[r2SCAN meta-GGA] 1T-PdSe2 in P-3m1, -1% uniaxial strain along [0001]: DOS within ~0.2 eV of EF = 0.379 states/eV per atom, average electron speed at the Fermi level = 5.084 10⁵ m/s, total energy per atom referenced to zero strain = 0.190 meV/atom, stress along the uniaxial loading direction (positive for tension) = -0.320 GPa